At the r2SCAN+rVV10 level, RhTe(10-11) on a Bi2Se3O10(11-1) substrate shows a smallest cross-interface atomic separation of 2.15 Å and an interface dipole of -1.13 eV.
At the a dielectric-dependent hybrid + spin-orbit coupling level, the interface of SrHfO3 with BaxCa1−xSnO3 (x = 0.5) on a (001) Ba0.5Ca0.5SnO3 substrate shows a valence-band offset (SrHfO3 minus Ba0.5Ca0.5SnO3) of 0.248 eV, a calculated band gap Eg of SrHfO3 of 6.383 eV and a calculated band gap Eg of Ba0.5Ca0.5SnO3 of 4.005 eV.
At the a dielectric-dependent hybrid + spin-orbit coupling level, the interface of β-(AlxGa1−x)2O3 (x = 0.125) with β-Al1.25In0.5Ga0.25O3 on a (001) β-Ga2O3 substrate (remark: this method failed a lab check: barrier for holes) shows a valence-band offset (β-Al0.25Ga1.75O3 minus β-Al1.25In0.5Ga0.25O3) of 0.084 eV.
At the r2SCAN+rVV10 level, Ca3BiN(110) on a Sr3SiO(100) substrate shows a work of separation of 1.81 J/m2, a smallest cross-interface atomic separation of 2.45 Å and an interface dipole of 0.09 eV.
At the r2SCAN+rVV10 with HSE06 band edges level, SiTe2(01-11)/CaHBr(001) (remark: this method failed a lab check: a barrier's change between two metals on one substrate) shows a barrier height ΦBn of 2.52 eV and a barrier height ΦBp of 2.64 eV.
At the HSE06 level, the junction between the Al0.25Ga0.75N layer and the underlying (0001)-oriented GaN shows a valence-band offset (Al0.25Ga0.75N minus GaN) of -0.21 eV and a conduction-band offset (Al0.25Ga0.75N minus GaN) of 0.30 eV.
According to r2SCAN+rVV10, Ni3S2(10-11) on a PtTe2(0001) substrate has a work of separation of 0.75 J/m2, a smallest cross-interface atomic separation of 2.48 Å and a contact potential difference of 0.16 eV.
According to r2SCAN with HSE06 band edges, largely disordered CuLu/HfO2, with 4.5 interfacial O atoms per nm² (remark: a learned potential made the glass; doubtful) has a barrier height ΦBp of 4.483 eV.
According to r2SCAN+rVV10, Na(110)/Si-terminated X1 oxyorthosilicate-structured La2SiO5(010) (remark: this method failed a lab check: a work of adhesion's change between two substrates) has a work of separation of 0.56 J/m2, a W_adh (upper limit 2 × metal surface energy) of 0.53 J/m2 and a contact angle (CA) of 0 degrees.
According to r2SCAN+rVV10 with HSE06 band edges, the TiTe2/ML HfS2 junction (remark: this method failed a lab check: a barrier's change between two contacts, against spectra) has a barrier height ΦBn of 0.291 eV and a barrier height ΦBp of 1.762 eV.
According to r2SCAN+rVV10 with HSE06 band edges, Tl(0001)/wurtzite-structured BeO(10−10) has a barrier height ΦBn of 4.50 eV.
At the r2SCAN level, TaIr3 on a GaN(10-10) substrate shows an interfacial energy of 2.43 J/m2.
At the r2SCAN+rVV10 with HSE06 band edges level, monolayer α-In2Se3 (tetrahedral In down) on Sc(0001) (remark: the sheet didn't stay whole; this method failed a lab check: a barrier's change between two contacts, against spectra) shows a barrier height ΦBn of 0.394 eV and a barrier height ΦBp of 1.143 eV.
At the r2SCAN level, NiSi2 on an In2AsP(001) substrate shows an interfacial energy of 0.99 J/m2.
According to r2SCAN+rVV10 with HSE06 band edges, Pt2Si(100)/ZnSnAs2(100) (remark: this method failed a lab check: a barrier's change between two metals on one substrate) has a barrier height ΦBn of 0.27 eV and a barrier height ΦBp of 0.37 eV.
According to r2SCAN, WIr3 on ZnO(10-10) has an interfacial energy of 2.11 J/m2.